We ran vdW-DF2 on V5W3Pd4 [I4mm] (remark: doubtful: it includes the strain energy of another functional's geometry) and found that its ΔE_mix vs. P4/nmm V2Pd and P4/nmm W2Pd is 24.98 meV atom⁻¹.